Simulation summary

formula & symmetry & theory & remark & net spin moment [μB per atom] \\
\hline
Os$_{4}$ReTa$_{3}$B$_{2}$ & No. 127 & GGA-PBE & - & 0.00 \\
carbon & No. 227 & r²SCAN+D3 & - & 0.00 \\
IrTeBr & No. 216 & optB86b-vdW & - & 0.00 \\
Sn$_{6}$Fe$_{6}$Zr & No. 191 & GGA-PBE & - & 0.00 \\
FeLi$_{2}$I$_{4}$ & No. 111 & r²SCAN+rVV10 & - & 0.00 \\
Ce$_{3}$Si$_{2}$B$_{12}$ & No. 65 & r²SCAN & - & 0.00 \\
VLaON$_{2}$ & No. 63 & GGA-PBE & - & 0.00 \\
TiLaNaO$_{4}$ & No. 107 & HSE & - & 0.00 \\
Fe$_{2}$V$_{2}$O$_{13}$P$_{2}$ & No. 5 & r²SCAN+U & - & 0.00 \\
URhPdGaGe & P4/nmm & r²SCAN & the magnetic order is undecided & 0.56 \\
iron thiogermanate & No. 121 & r²SCANh & - & 0.00 \\
protactinium(V) oxide & No. 166 & r²SCAN & - & 0.00 \\
defect chalcopyrite zinc indium telluride & - & r²SCAN & - & 0.00 \\
HgPt2Se3 & R-3m & r²SCAN+rVV10 & - & 0.00 \\
AgCsSe & No. 63 & GGA-PBE & - & 0.00 \\
TiKO$_{2}$ & No. 122 & r²SCAN+U & - & 0.00 \\
PbCu2O4 & I41/a & r²SCAN & - & 0.00 \\
Mn$_{3}$TlO$_{6}$ & No. 8 & r²SCAN+U & - & 0.00 \\
Ni$_{4}$MnSc & No. 216 & r²SCAN & - & 0.94 \\
GaInBa & No. 194 & r²SCAN & - & 0.00 \\
vanadium(IV) chloride & No. 10 & r²SCAN+rVV10 & - & 0.00 \\
WCrF$_{6}$ & No. 148 & r²SCAN & - & 0.75 \\
Pd$_{2}$MnNaO$_{6}$ & No. 12 & HSE & - & 0.40 \\
AlGaPt & No. 35 & r²SCAN & - & 0.00 \\
Mg$_{7}$Cu$_{2}$O$_{10}$ & No. 12 & r²SCAN+rVV10 & the magnetic order is undecided & 0.21 \\
Hf2ZrS6 & P-31m & GGA-PBE & - & 0.00 \\
AuLaN & No. 12 & r²SCAN+rVV10 & - & 0.00 \\
VSi$_{2}$O$_{6}$ & No. 2 & r²SCAN+rVV10 & the magnetic order is undecided & 0.11 \\
CrPS$_{3}$ & No. 12 & r²SCAN+rVV10 & - & 0.00 \\
antifluorite disodium selenide & - & r²SCAN+rVV10 & - & 0.00 \\
MgS2 & Pnnm & HSEsol & - & 0.00 \\
silver tantalate & No. 189 & r²SCAN & - & 0.00 \\